Simulation summary

crystal; symmetry; system; method; remark; IP [eV]
Zn3CdS2Te2; P3m1, No. 156; (11-20) surface, 10.3 Å thick; MGGAC; -; 5.94
Ag2CaSrAs2; P-3m1, No. 164; (11-20) surface, 8.9 Å thick; DFT (PBEsol); -; 3.56
SnGe4S2Se3; R3m, No. 160; (11-20) surface, 3.9 Å thick; DFT-LDA; -; 5.09
PdRb2O2; Immm, No. 71; (010) surface, 6.1 Å thick; DFT-LDA; -; 1.18
AgNaC2; P4/mmm, No. 123; (110) surface, 7.9 Å thick; PBEsol+D3(BJ); -; 5.56
CuTa2O6; P-1; (100) surface, 3.6 Å film; r2SCAN+rVV10; not the ground state; 6.37
Zn3MgSeTe3; Cm, No. 8; (010) surface, 8.5 Å thick; HISS; -; 6.32
sodium peroxide (NaO); P63/mmc, No. 194; (11-20) surface, 3.7 Å thick; DFT (PBEsol); -; 2.30
Ga2TeSe; Pnma, No. 62; 2D form, 2-layer; HSE06+D3; -; 5.66
PbIn2F4; I4/mmm, No. 139; 2D form, 3-layer; DFT-LDA; -; 4.83
Cs3ReO4; I-42m; (100) surface, 16.8 Å film; MS-B86bl; -; 2.57
CsVSe2; C2/c; (001) surface, 8.0 Å film; DFT-LDA; -; 3.66